DFT results

ThZrAs (I4/mmm), (001) surface by PET-MAD → energy of the NH$_3$ dissociation transition state, optimised and evaluated with a machine-learned interatomic potential 0.00 eV, MLIP molecular adsorption energy of NH$_3$ (MLIP-relaxed structures) -0.75 eV, co-adsorption energy of neighbouring NH$_3$ fragments from a machine-learning interatomic potential at its own optimised geometries -2.36 eV
orthorhombic CoLa$_2$Ge (001) (Pmmn) by PET-MAD → energy of the NH$_3$ dissociation transition state, optimised and evaluated with a machine-learned interatomic potential 0.13 eV, MLIP molecular adsorption energy of NH$_3$ (MLIP-relaxed structures) -0.65 eV, co-adsorption energy of neighbouring NH$_3$ fragments from a machine-learning interatomic potential at its own optimised geometries -0.52 eV
orthorhombic CoLaGe (010) (Pnma) by PET-MAD → energy of the NH$_3$ dissociation transition state, optimised and evaluated with a machine-learned interatomic potential -0.30 eV, MLIP molecular adsorption energy of NH$_3$ (MLIP-relaxed structures) -1.00 eV, co-adsorption energy of neighbouring NH$_3$ fragments from a machine-learning interatomic potential at its own optimised geometries -1.29 eV